DFT results

* amorphous InGaZnO4 of low density (5.53 g/cm³), O atom (bonded to 1 In and 2 Ga at 1.83 to 2.14 Å), defect-free, quenched sample 5: r2SCAN (remark: such values missed their lab check; a learned potential made the glass) ¹⁷O NMR quadrupolar coupling parameter C_Q 5.32 MHz, quadrupole asymmetry parameter η 0.69